First-principles data

| Crystal | Space group | Method | Result |
|---|---|---|---|
| paramontroseite VO2 | - | PBEsol+DMFT | largest lasting moment of a d shell in the paramagnet 0.700 μB; largest instantaneous moment of a d shell 1.584 μB |
| Ag5Sn | C2/m | PBEsol | energy of formation -0.03 eV/atom |